formula & symmetry & system & method & remark & maximum zone-center phonon frequency (no LO-TO splitting) [1/cm] \\
\hline
Sr2LaTaO6 & R-3 & - & MACE-MPA-0 (machine-learned potential) & without LO-TO splitting & 729 \\
L12 Pd$_3$Ti & - & +2.4% biaxial strain in the (111) plane & r²SCAN & without LO-TO splitting & 210 \\
GaInFe$_2$Mn$_4$ & Pmmm & - & PET-OMat-S (machine-learned potential) & without LO-TO splitting & 290 \\
Al$_4$CuAg$_2$ & R3m & - & EAM (force field) & doubtful: it relaxed to a cell whose proportions differ from the given one's by over 8%; without LO-TO splitting & 282 \\
Sn$_4$Cu$_3$Au & C2/m & - & PET-MAD-S 1.6 (machine-learned potential) & without LO-TO splitting & 221 \\
Sn$_2$Pb$_4$S$_3$Te$_3$ & P3m1 & - & PET-OMAD-S (machine-learned potential) & without LO-TO splitting & 210 \\
AlAuPd$_2$ & P4/mmm & - & PET-OMAD-S (machine-learned potential) & without LO-TO splitting & 318 \\
Au$_2$SiTe$_3$ & Cm & - & SevenNet-0 (machine-learned potential) & without LO-TO splitting & 314 \\
In$_3$AlCd$_2$Se$_8$ & R$\bar{3}$m & - & GGA-PBEsol & without LO-TO splitting & 287 \\
La2GaTe & R-3m & - & HSE06 & without LO-TO splitting & 163 \\
Al$_2$Ga$_2$InP$_5$ & I$\bar{4}$m2 & - & GFN1-xTB (tight binding) & without LO-TO splitting & 397 \\
Ga$_2$Ag$_2$Se$_3$S & Fmm2 & - & PET-MAD-S 1.6 (machine-learned potential) & without LO-TO splitting & 361 \\
Cs2TiCl2Br4 & I4/mmm & - & SevenNet-0 (machine-learned potential) & without LO-TO splitting & 329 \\
Al$_3$GaP$_4$ & P$\bar{4}$3m & - & GGA-PBEsol & without LO-TO splitting & 434 \\
LiB & P6$_3$/mmc & on the lattice of RhB & MACE-MPA-0 (machine-learned potential) & without LO-TO splitting & 576 \\
Sn5S3Te2 & Immm & - & PET-MAD-S 1.6 (machine-learned potential) & without LO-TO splitting & 182 \\
Zn$_3$SnSe$_4$ & I4/mmm & - & PET-OMat-S (machine-learned potential) & without LO-TO splitting & 167 \\
BiCoTi & F$\bar{4}$3m & - & PET-OMat-S (machine-learned potential) & without LO-TO splitting & 229 \\
Ga$_2$Cu$_2$La & P4/nmm & - & GGA-PBEsol & without LO-TO splitting & 221 \\
NiPdCa & Imma & - & SevenNet-0 (machine-learned potential) & without LO-TO splitting & 217 \\
Re$_2$SSe$_3$ & P3m1 & - & rev-vdW-DF2 & doubtful: it relaxed to a cell whose proportions differ from the given one's by over 8%; without LO-TO splitting & 357 \\
TiCdSO$_6$ & P$\bar{3}$1c & - & PET-MAD-S 1.6 (machine-learned potential) & without LO-TO splitting & 854 \\
Nb4Mo3Ir2 & P-3m1 & - & GGA-PBEsol & without LO-TO splitting & 223 \\
Al$_5$CoPdSr & Imm2 & - & PET-OMat-S (machine-learned potential) & without LO-TO splitting & 424 \\